DFT results

Formula & Symmetry & Functional & Remark & Result & experimental value \\
\hline
orthorhombic MnFe2IrO6 & Ibca, orthorhombic & HSE06 & the magnetic order is undecided & magnetic moment per atom 0.40 μB per atom & - \\
rhombohedral Ca3CuOsO6 & R-3c, rhombohedral & r2SCAN+U & - & formation enthalpy -2.32 eV atom⁻¹ & - \\
Rb2CrSe2 & Immm & r2SCAN+rVV10 & - & energy lowering from the most stable collinear to a spiral spin structure 0.1 meV per magnetic atom & - \\
orthorhombic Y2Te2S & Fddd, orthorhombic & r2SCAN+rVV10 & - & formation enthalpy -1.91 eV atom⁻¹ & - \\
CuMnN & P4/mmm & r²SCAN & - & bulk modulus B0 156 GPa & - \\
hexagonal V2MoC3 & P63/mmc, hexagonal & r²SCAN & - & formation enthalpy -0.42 eV atom⁻¹ & - \\
inverse spinel magnesium thioindate & Imma, orthorhombic & r²SCAN & - & mass per unit volume 4.07 g/cc; formation energy ΔEcp relative to the most competing phases -7 meV per atom; cohesive energy Ec 3.66 eV atom⁻¹ & MgIn2S4 (spinel, Fd-3m): density = 4.132 g/cm³ (X-ray density) \\
CoPd4Zn3 & I4/mmm & r²SCAN & - & bulk modulus B0 165 GPa & - \\